Relaxed structures from a DFT study of Ca on Al's site next to interstitial Cu in Al2O3 (R-3c)

They can include metastable forms, forms that only their symmetry keeps from distorting, and reference structures, such as a clean host or a free molecule. Many lattices were held, and may come from another functional. Learned potentials proposed many of the starting structures, and made any amorphous part.

A supercell with the defect (75 Al, 1 Ca, 1 Cu and 114 O atoms, charge +1, net moment 1 μB), relaxed in HSE06:
191
Lattice="4.7596 10.9917 -4.3321 7.1393 -9.6178 -4.3321 -11.8989 -1.374 -4.3321" pbc="T T T"
Ca -0.002 -0.02 -11.324
Al -2.476 1.407 -10.912
Al 0.015 -2.774 -10.57
Al 2.393 1.393 -10.581
O -3.127 -2.878 -9.752
O 4.034 -1.27 -9.751
O -3.295 -0.03 -9.795
O 6.2 -0.004 -9.754
O -3.166 2.85 -9.799
O -3.103 5.375 -9.751
O -3.104 -5.38 -9.749
O -0.929 -4.132 -9.737
O 1.669 -2.878 -9.731
O 4.039 1.264 -9.748
O -0.852 1.358 -9.677
O 1.665 2.884 -9.735
O -0.937 4.123 -9.735
O -0.733 -1.341 -9.629
O 1.53 0.05 -9.641
Al -4.752 -5.467 -8.909
Al 0.004 -5.493 -8.902
Al -2.375 -1.46 -8.901
Al 2.4 -1.375 -8.897
Al 7.11 -1.381 -8.913
Al -4.834 2.78 -8.929
Al 0.05 2.796 -8.891
Al 4.747 2.751 -8.912
Al -2.365 6.878 -8.91
Cu -2.4 1.379 -8.644
Al -4.736 -8.172 -8.453
Al 0.068 -0.046 -8.452
Al 9.466 -0.044 -8.463
Al -2.377 -4.143 -8.416
Al 2.381 -4.116 -8.421
Al -4.819 -0.056 -8.44
Al 4.747 -0.001 -8.428
Al 2.394 4.137 -8.423
Al -2.383 4.195 -8.408
Al -4.717 8.206 -8.44
O 9.956 1.527 -7.742
O -3.684 -9.356 -7.624
O -6.423 -8.324 -7.629
O -1.56 -8.313 -7.567
O -4.027 -6.706 -7.58
O 0.743 -6.74 -7.593
O -6.211 -5.478 -7.583
O -1.451 -5.494 -7.577
O 3.31 -5.485 -7.579
O -4.031 -4.214 -7.584
O 0.728 -4.23 -7.577
O 5.493 -4.231 -7.58
O -6.41 -2.632 -7.588
O 3.116 -2.64 -7.58
O 7.866 -2.635 -7.586
O -3.826 -1.366 -7.59
O 0.941 -1.386 -7.553
O 5.669 -1.38 -7.587
O 10.44 -1.358 -7.565
O -6.422 -0.119 -7.581
O 7.826 -0.124 -7.598
O -3.978 1.425 -7.574
O 0.698 1.501 -7.568
O 5.461 1.488 -7.584
O -6.194 2.714 -7.591
O 3.289 2.748 -7.577
O 7.932 2.785 -7.62
O -4.029 3.978 -7.589
O 0.726 4.015 -7.574
O 5.46 4.016 -7.58
O -6.422 5.493 -7.562
O -1.628 5.619 -7.58
O 3.103 5.615 -7.575
O -3.798 6.832 -7.596
O 0.922 6.872 -7.58
O -6.267 7.842 -7.624
O -1.654 8.135 -7.589
O -4.047 9.725 -7.575
O -1.67 -2.651 -7.545
O -1.616 -0.091 -7.503
O 3.127 -0.119 -7.55
O -1.504 2.792 -7.495
Al -7.129 -6.831 -6.762
Al 7.089 1.362 -6.775
Al -2.366 -6.871 -6.746
Al 2.369 -6.851 -6.746
Al 0.006 -2.751 -6.731
Al -4.765 -2.746 -6.741
Al 4.755 -2.746 -6.743
Al 9.519 -2.741 -6.737
Al -7.146 1.365 -6.736
Al 2.376 1.366 -6.742
Al -4.77 5.495 -6.744
Al 0.009 5.507 -6.729
Al 4.75 5.503 -6.743
Al -2.397 9.612 -6.743
Al -2.346 1.364 -6.41
Al 2.33 -9.621 -6.275
Al -4.746 -5.485 -6.261
Al -0.005 -5.487 -6.257
Al 4.769 -5.477 -6.253
Al -7.144 -1.376 -6.26
Al 2.381 -1.374 -6.254
Al 7.128 -1.384 -6.275
Al 4.739 2.748 -6.262
Al -9.502 2.767 -6.269
Al -2.381 6.865 -6.261
Al 2.378 6.867 -6.258
Al 7.141 6.864 -6.286
Al -2.377 -1.407 -6.232
Al -4.772 2.772 -6.235
Al 0.029 2.763 -6.229
O 3.982 -9.747 -5.513
O -10.422 1.408 -5.464
O 6.432 8.33 -5.47
O 1.624 -8.118 -5.435
O 6.429 -8.133 -5.418
O -0.921 -6.852 -5.404
O 3.824 -6.86 -5.446
O -3.109 -5.6 -5.409
O 1.648 -5.595 -5.418
O 6.422 -5.588 -5.415
O -5.487 -4.01 -5.42
O -0.73 -4.004 -5.409
O 4.035 -4.008 -5.416
O -8.055 -2.753 -5.42
O -3.311 -2.753 -5.41
O 1.457 -2.744 -5.409
O 6.213 -2.742 -5.421
O -10.256 -1.488 -5.375
O -5.488 -1.487 -5.433
O -0.728 -1.481 -5.398
O 4.027 -1.492 -5.412
O -7.857 0.117 -5.42
O 1.651 0.115 -5.411
O 6.398 0.107 -5.423
O -5.656 1.366 -5.43
O 3.834 1.374 -5.409
O -7.844 2.643 -5.433
O 1.659 2.636 -5.41
O 6.407 2.622 -5.402
O -5.48 4.231 -5.405
O -0.728 4.232 -5.404
O 4.028 4.231 -5.408
O -3.294 5.482 -5.426
O 1.456 5.496 -5.42
O 6.203 5.499 -5.438
O 4.023 6.75 -5.416
O -0.733 6.753 -5.418
O 1.635 8.347 -5.421
O 3.841 9.615 -5.383
O -3.09 0.085 -5.347
O -0.897 1.401 -5.327
O -3.13 2.63 -5.35
Al 4.723 -8.27 -4.745
Al -2.382 -4.121 -4.57
Al 2.383 -4.107 -4.583
Al -9.499 0.049 -4.57
Al -4.769 -0.02 -4.565
Al 4.735 -0.012 -4.577
Al -2.376 4.141 -4.554
Al 2.373 4.122 -4.572
Al 4.796 8.197 -4.574
Al 0.023 -0.012 -4.546
Al 2.328 -6.837 -4.114
Al -4.764 -2.755 -4.094
Al 0 -2.754 -4.087
Al 4.762 -2.741 -4.1
Al -7.112 1.39 -4.093
Al 2.387 1.376 -4.088
Al 0.004 5.5 -4.089
Al 4.734 5.469 -4.089
Al -2.38 1.375 -3.932
O 3.111 -5.378 -3.26
O 0.921 -4.129 -3.261
O 3.119 -2.862 -3.263
O -4.047 -1.275 -3.27
O -6.218 -0.008 -3.263
O 3.118 2.865 -3.258
O 0.924 4.128 -3.266
O 3.096 5.383 -3.251
O -1.653 -2.858 -3.244
O 0.73 -1.266 -3.242
O -1.446 -0.009 -3.215
O 3.296 -0.005 -3.243
O -4.052 1.266 -3.237
O 0.743 1.253 -3.238
O -1.641 2.869 -3.211
Al -2.402 -1.386 -2.42
Al 2.381 -1.39 -2.41
Al 0.037 2.755 -2.411
Al 0.017 -0.018 -1.913
